Simulation summary

Calculations on MgAlGaO₄ (Cm) with rev-vdW-DF2 (remark: doubtful: it includes the strain energy of another functional's geometry) yield a mixing energy relative to MgAl₂O₄ and MgGa₂O₄ in the R3m structure of -12.38 meV/atom.